Computed values

LDA predicts that CuHf (Pm-3m) (remark: doubtful: it includes the strain energy of another functional's geometry) has a heat of formation of -0.10 eV atom⁻¹.

rev-vdW-DF2 gives Hf2TaS4Se2 (Cm) a heat of formation of -1.39 eV atom⁻¹.

r2SCAN+SOC gives NaLuTe2 (P63/mmc) a heat of formation of -1.47 eV atom⁻¹.

HSE06 predicts that Cu3Co4Ru (Cm) (remark: doubtful: it includes the strain energy of another functional's geometry) has a heat of formation of 0.09 eV atom⁻¹.

PET-OMat-S (machine-learned potential) gives TaAlCo3Cu (R3m) a heat of formation of -0.17 eV atom⁻¹.

PET-MAD-S 1.6 (machine-learned potential) gives ordered InAs0.2Sb0.8 (R-3m) a heat of formation of -0.06 eV atom⁻¹.

PET-OMat-S (machine-learned potential) gives LaNi2Ga (P63/mmc) a heat of formation of -0.52 eV atom⁻¹.

MACE-MPA-0 (machine-learned potential) predicts that BaHfBi2O8 (C2/m) has a heat of formation of -1.88 eV atom⁻¹.

r2SCAN gives Y3In2N5 (Immm) a heat of formation of -1.13 eV atom⁻¹.

PET-MAD-S 1.6 (machine-learned potential) gives LaIrAg (Imma) a heat of formation of -0.38 eV atom⁻¹.

LDA predicts that TiSiO4 (Pmmm) (remark: doubtful: it includes the strain energy of another functional's geometry) has a heat of formation of -3.13 eV atom⁻¹.

BEEF-vdW predicts that Y2CN2O2 (P63/mmc) has a heat of formation of -2.26 eV atom⁻¹.

PBEsol gives LaRuSnSi (P21/m) a heat of formation of -0.82 eV atom⁻¹.

LDA predicts that Hf3ZrO8 (Cc) (remark: doubtful: it includes the strain energy of another functional's geometry) has a heat of formation of -3.98 eV atom⁻¹.

LDA gives Al4InGaN2 (P-6m2) (remark: doubtful: it includes the strain energy of another functional's geometry) a heat of formation of -0.53 eV atom⁻¹.

WC predicts that SrLiP (P63/mmc) has a heat of formation of -1.09 eV atom⁻¹.